Calculated properties

At the DFT-r2SCAN level, AlMn$_6$Ti$_4$Ge (I4mm) shows a volume of 14.2 Å³ per atom. At the r²SCAN+U level, KCu3Mg2Ru2O12 (Pn-3) shows a formation energy of -1.43 eV per atom. At the r²SCAN+U level, MoGaO$_4$ (I4$_1$md) shows a largest atomic moment of 0.54 μB, a magnetisation of 0.00 T and a lead of parallel spins over the best other order of -9 meV per magnetic atom. According to r²SCAN+DMFT at 600 K with a fixed double counting, CdMn$_3$N (Pm$\bar{3}$m) (double counting: fixed, kelvin: 600) has a magnetic ions' share of the states at the poorer edge of the gap by DMFT, taken as 0 if there is no gap or a wide band sets it of 0.00 %. According to DFT-r2SCAN, Li4IrO4 (I4/m) has a density of 5.03 g/cm³, an energy above competing phases of 24 meV/atom and a cohesive energy of 4.44 eV/atom. According to r²SCAN+rVV10, RuFeCo$_2$S$_5$ (I$\bar{4}$) has a formation energy of -0.48 eV per atom. According to DFT-r2SCAN, MoCu$_2$O$_5$ (C2/m) has a formation energy of -1.40 eV per atom. According to DFT-r2SCAN, Be$_3$Pd$_2$Fe (P4/mmm) has a volume of 10.4 Å³ per atom. According to DFT-r2SCAN, Al$_2$Si (P2$_1$/m) has a formation energy of 0.04 eV per atom. According to r²SCAN+U, MoW$_3$La$_4$O$_{14}$ (C2/m) has a computed band gap of 1.21 eV. At the DFT-r2SCAN level, MnAs$_2$ (Pnnm) shows a density of 6.13 g/cm³, an energy above competing phases of 21 meV/atom, a cohesive energy of 3.27 eV/atom and a states at Fermi level of 0.31 per eV per atom. According to r²SCAN+rVV10, GaBiO$_2$ (P$\bar{1}$) has a computed band gap of 0.00 eV. At the r²SCAN+U level, Fe$_2$O$_3$ (C2/c) shows a formation energy of -1.66 eV per atom. As measured, Fe2O3 (R-3c) has a formation enthalpy of -822.16 kJ/mol, or -1.7042 eV/atom (298 K). At the PBE0 level, LiRbCl$_2$ (C2/c) shows a computed band gap of 6.93 eV. At the DFT-r2SCAN level, Au2Ga3Al (P4/nmm) shows a density of 9.37 g/cm³, an energy above competing phases of 0 meV/atom, a cohesive energy of 3.43 eV/atom and a states at Fermi level of 0.28 per eV per atom. According to DFT-r2SCAN, Ir$_2$RuRe (Cmcm) has a shear modulus of 219 GPa and a Young's modulus of 552 GPa.